DFT results

CIn₄N₃Ti₈ (space group P3̄m1) by r2SCAN → magnetization M 0.00 μB/atom
Ta3Ga2 (space group P4132), (110) surface, slab: large by the study of adsorption in BEEF-vdW (on RPBE's structures) → BEEF-vdW ensemble uncertainty in the H adsorption energy 0.13 eV